First-principles data

At the rev-vdW-DF2 level, OH on O-precovered Rh(111) (9.9 O/nm²) (1.01 nm² cell) (remark: the layer rearranges into a higher form than its reference, and a lower one may exist; the search may have missed a lower arrangement of the layer) shows a net atoms-in-molecules (AIM) charge of the adsorbate of -0.35 e, an adsorption-induced work function change of -0.28 eV and a maximum harmonic vibrational wavenumber of the adsorbate of 3539 cm^-1.
At the r2SCAN level, an O atom (bonded to 1 In, 1 Ga and 1 Zn; 3.82 Å from the defect) at an O vacancy holding two H (charge 0; as two H on metals; the missing O was bonded to 4 In; nearest metals In at 2.1 Å, In at 2.3 Å, In at 2.3 Å, In at 2.5 Å and Zn at 3.5 Å) in InGaZnO4 in a low-density amorphous state at 5.53 g/cm³ (remark: not checked against measurements; a learned potential made the glass; the structure isn't a minimum in HSE06; with the core hole its sign may differ) shows an initial-state oxygen 1s core-electron binding energy minus its mean value in the film without defects of 0.07 eV and a defect-induced initial-state shift in the O 1s binding energy of the same atom of -0.03 eV.
At the LDA level, monoclinic (P21/c) ZrO2 with La on 6.25% of the cation sites and compensating vacancies on 1.56% of the O sites (clamped to the polar phase's (001) plane at +1% biaxial strain, in its own lowest orientation, one quasi-random Zr30La2O63 cell) (remark: not checked against measurements) shows an average low-frequency dielectric constant at constant strain of 20.7, an out-of-plane static permittivity at fixed strain, long axis along the film normal and twofold axis in plane of 17.2, an orientationally averaged ε∞ of 5.29, a minimum principal static dielectric constant (clamped, constant strain) of 17.0, a second-largest principal static permittivity at constant strain of 22.1 and a highest principal component of the static clamped-strain permittivity of 23.1.
At the PBEsol level, the Si_Hf substitutional defect in the TaN(001)/m-HfO2(001)/TaN(001) heterostructure (2.5 Å from the electrode's outer plane at interface 1, at a site bonded to 1 N + 6 O, 7.5×10¹³ per cm²) (remark: one site in one model; includes a wider rearrangement of the stack; only its sign was checked against measurements) shows a change in n-type Schottky barrier height, ΔSBH_n (positive with rising EWF) of 0.05 eV.
At the transition-state theory on r²SCAN+rVV10 level, the reaction O-H* + AlHMe2 → O-AlMe2* + H2 (AlHMe2 = hydridodimethylaluminium) on methylated amorphous SiO2 (a model of SiOCH), with 2.8 Si-CH3 and 1.4 OH per nm² (1.45 nm² cell, gas at 10 Pa) (remark: this method missed its lab check on sticking probabilities; one patch of a glass that a learned potential made; the slab may have a lower form) shows an Arrhenius Ea of the reaction from the adsorbed state at 250 °C of 0.30 eV, a log10(A / s⁻¹) for the reaction from the adsorbed state at 250 °C of 12.8, a log10 of the rate constant from the adsorbed state in s⁻¹ at 250 °C of 9.9, a log10 of the backward rate constant (s⁻¹) at 250 °C of -0.6 and a log10 of the reaction probability at 250 °C of 0.0.
According to RPBE//rev-vdW-DF2, CH3N adsorbed on Si-terminated NbSi2(10-12) (remark: the same calculation in rev-vdW-DF2 missed its lab check) has an E_f [CH4(g)/NH3(g)/H2(g) reference] of 0.69 eV.
At the PBEsol level, interstitial O at the asymmetric 33.6° grain boundary (-2 -13 5)/(-3 -3 2) (Σ33) in bcc Mo (site ranked 2 of 90 from the most stable by a learned potential, 0.72 solute atoms per nm²) (remark: not checked against measurements) shows a binding energy relative to the solute's most stable bulk Mo site, negative when bound of -2.56 eV.
At the LC-ωPBE-D3(BJ)/SMD//B3LYP-D4 with no outer waters level, the aqueous equilibrium [Cu(C2H4NO2)(H2O)4]⁺ + C2H4NO2⁻ ⇌ [Cu(C2H4NO2)2(H2O)] + 3 H2O (ligand, in any protonation state: glycinate) (remark: the same calculation in ωB97M-V/SMD missed its lab check; the method's mean absolute error on like measurements is 8.8 log units) shows a log stability constant (log₁₀ K) at 25 °C of 18.8.
According to r²SCAN+rVV10//rev-vdW-DF2, the reaction AlCpI2* → AlCpI* + I* on Al-terminated Al3Ta(110) (remark: this method puts whole depositions too far uphill) has a reaction energy at infinite separation of the adsorbed species of 0.31 eV.
At the r²SCAN with HSE06 band edges level, Pd on Si's site in GeSi3 [P-4m2] (an ordered alloy, on the 1c site with 4 Si neighbours at a mean 2.36 Å, in the growth that favours it most, with chemical potentials relative to the elements of -1.02 eV for Pd and 0 eV for Si) (remark: not checked against measurements) shows a formation energy in the +2 charge state with the Fermi level at the valence band maximum of 1.80 eV, a formation energy in the +1 charge state with the Fermi level at the valence band maximum of 1.83 eV, a formation energy in the 0 charge state with the Fermi level at the valence band maximum of 2.14 eV, a formation energy in the -1 charge state with the Fermi level at the valence band maximum of 2.86 eV, a formation energy in the -2 charge state with the Fermi level at the valence band maximum of 4.14 eV and a defect formation energy at mid-gap of 2.14 eV.
According to HSE06 ΔSCF, an N atom (bonded to 3 Ga at 1.88 Å; 5.6 Å from the defect's centre; 0.8 Å into the Al0.25Ga0.75N from the interface at the N face (000-1) of Al0.25Ga0.75N) at an N vacancy (charge -1; 2.3 Å into the amorphous Si3N4 from the interface at the N face (000-1) of Al0.25Ga0.75N) in a stack of Si3N4/Al0.25Ga0.75N system (polar Al0.25Ga0.75N orientations) (remark: atoms' shifts narrowly missed their lab check; one small model of the interface; includes a wider rearrangement of the stack; a bond of the stack has broken) has a N 1s XPS peak shift towards higher binding energy from the mean peak position inside defect-free Al0.25Ga0.75N of -0.94 eV.
According to DD-PBE0 on r²SCAN+rVV10 geometries, RP Sr3Ti2O7 ((001) film at -3% biaxial strain, space group Ccce) (remark: not checked against measurements) has a calculated band gap of 3.96 eV.